Computed values

According to r²SCAN, V6MoRu [Amm2] has a bare intraband plasma frequency ħω_p of 5.58 eV, a minimum Drude plasma frequency over polarization directions of 5.13 eV, a lowest-energy plasmon of 10.78 eV, a localized surface plasmon resonance quality factor −ε1/ε2 at 633 nm of 0.10, a solar absorptance of an opaque sample of 34 % and a visible transmittance T_vis at a film thickness of 10 nm of 14 %.
At the r²SCAN level, tetragonal Sc2Ru5AlB2 [P4/mbm] shows a bare intraband plasma frequency ħω_p of 3.85 eV, a minimum Drude plasma frequency over polarization directions of 2.37 eV, a lowest-energy plasmon of 22.05 eV, a localized surface plasmon resonance quality factor −ε1/ε2 at 633 nm of 0.05, a solar absorptance of an opaque sample of 42 % and a visible transmittance T_vis at a film thickness of 10 nm of 39 %.